| formula | space group | case | functional | remark | result |
|---|---|---|---|---|---|
| N_O defect near the interface between amorphous Al2O3 and the amorphous InGaZn4O7 beneath it | - | 0.0 Å into the amorphous Al2O3 from interface 1, at a site bonded to 2 Al + 2 Zn, Fermi level at the VBM of amorphous InGaZn4O7, against N2 molecules and O2 molecules | r2SCAN | one site in one model; not converged with the cell's size; not checked against measurements | ΔEf, charge state +1 4.29 eV |
| Rh in place of one W atom 1.5 Å below the W(100) surface | - | - | BEEF-vdW on rescaled rev-vdW-DF2 geometries | the same calculation in rev-vdW-DF2 missed its lab check on pure metals | Rh_W defect formation energy with chemical potentials from solid Rh and solid W 0.86 eV; ΔE_seg (this site minus the equivalent site at 4.6 Å depth) 0.13 eV |
| GaSb | F-43m | recoiling Sb atom, PKA bonded to 4 Ga, 144-atom supercell, 0 K, recoil along [-0.08 -1 -0.75], 33° from the direction to a bonded neighbor, impact parameter 0.7 Å relative to the Sb atom 4.3 Å ahead | r2SCAN molecular dynamics | - | maximum excursion d_max of the primary knock-on atom (PKA) following a recoil of 17.2 eV 3.22 Å |
| HfZrO4 | Pc | N on O's site next to Sc on Hf's site, polar orthorhombic phase, Hf and Zr in alternate (001) planes, charge +1, spin 1/2, on the O site with 2 Hf and 1 Zr at a mean 2.11 Å, about C1 symmetry, nucleus: O with 2 Hf at 2.12 to 2.29 Å and 2 Zr at 2.16 to 2.19 Å, 2.52 Å from the atom with the most spin | r2SCAN on HSE06 geometries | - | eQV_zz/h at the ¹⁷O nucleus -1.53 MHz; net spin within the atom's Voronoi cell 0.016 electrons |